| crystal | symmetry | case | functional | remark | E$_a$ for diffusion in the a–b plane, formation energy included, stoichiometric material at 300 °C [eV] | defect formation energy plus migration barrier along the c axis, stoichiometric crystal at 300 °C [eV] |
|---|---|---|---|---|---|---|
| WSi2 | I4/mmm | interstitial W | r²SCAN | this method missed its lab check on diffusion in compounds; its lowest form is W on Si's site plus Si interstitial; a lower path may exist; may not be converged with the cell's size | 11.42 | 12.84 |